{"compound": "FeCo", "space_group": "Cmmm, orthorhombic", "system": "(010) facet, 8.1 Å film", "method": "PBE", "net magnetic moment [μB/atom]": 2.3}
{"compound": "Al3PAs2", "space_group": "P3m1, trigonal", "method": "r2SCAN", "lattice constant a [Å]": 3.967, "lattice constant c [Å]": 9.718, "density [g/cm³]": 3.281, "mean distance to the nearest neighbour [Å]": 2.413, "shortest distance between two atoms [Å]": 2.375}
{"compound": "Sc3AlN4", "space_group": "I4/mmm, tetragonal", "system": "In_Al defect, 1 in 4", "method": "PBEsol", "substitution energy [eV]": 2.6}
{"compound": "ilmenite magnesium titanate", "system": "(0001) facet, 13.9 Å film", "method": "LDA", "ionization energy [eV]": 6.0}
{"compound": "Hf2Ta2NbC5", "space_group": "Cm, monoclinic", "system": "V_C^0 defect (next to 3 Hf and 3 Nb), 30-atom cell", "method": "PBE", "remark": "doubtful: it relaxed to a cell whose proportions differ from the given one's by over 8%", "density of states within about 0.4 eV of the Fermi level [states/eV per atom]": 0.249}
{"compound": "rammelsbergite (NiAs2)", "space_group": "Pnnm", "system": "(100) surface, 11.7 Å film", "method": "r2SCAN", "density of states within about 0.2 eV of the Fermi level [states/eV per atom]": 0.291}
{"compound": "In2SeS", "space_group": "R3m", "system": "sheet, 1 layer", "method": "SevenNet-0+D3(BJ) (machine-learned potential)", "formation energy [eV/atom]": -0.5}
{"compound": "In4AlP3As2", "space_group": "R3m, rhombohedral", "system": "(11-20) facet, 8.2 Å film", "method": "PBE", "ionization energy [eV]": 5.1}
{"compound": "AlFeCo2", "space_group": "P4/mmm, tetragonal", "system": "Mo_Fe defect, 25% Mo", "method": "PBE", "density of states within about 0.4 eV of the Fermi level [states/eV per atom]": 0.642, "spin polarisation near the Fermi level [%]": 2.39, "net spin moment of the cell [μB]": 16.51, "largest spin moment on one atom [μB]": 2.756}
{"compound": "Sb4Se3Te3", "space_group": "C2/m", "system": "sheet, 1 layer", "method": "LDA", "electron affinity [eV]": 4.8}
{"compound": "IrCo6", "space_group": "C2/m, monoclinic", "system": "(100) facet, 8.2 Å film", "method": "PBE", "calculated band gap [eV]": 0.0}
{"compound": "CaMgF4", "space_group": "Cmmm, orthorhombic", "system": "Li_Mg defect, 1 in 4", "method": "PBE+D3(BJ)", "remark": "doubtful", "net spin moment of the cell [μB]": 0.000, "largest spin moment on one atom [μB]": 0.000}